Calculated properties

monoclinic YAuSe₂ (C2/m, No. 12); PBEsol; hole mass (harmonic mean over directions) 0.387 m_e; shear modulus (Hill average) 7.06 GPa; Young's modulus (Hill average) 20.24 GPa; Poisson's ratio (Hill average) 0.432; longitudinal speed of sound in a polycrystal 3.084 km/s
monoclinic Cs₂GaScO₄ (P2/m, No. 10); r2SCAN+D3(BJ); hole mass (harmonic mean over directions) 0.980 m_e